First-principles data

1. pristine W(110), surface W atom (bonded to 10 W, and to Cl of the adsorbate; level with the adsorbate-free surface's top heavy atom; one of 3 alike) beside intact adsorbed SiCl4, adsorbate coverage of 0.88 per nm²: RPBE ΔSCF on r2SCAN+rVV10 geometries (remark: its lab check passed, but had no case like this; at best metastable, as a reacted form is lower) W 4f7/2 binding energy (referenced to the Fermi level, calibrated to one measured line) 31.22 eV, W 4f7/2 binding energy shift relative to the substrate peak -0.17 eV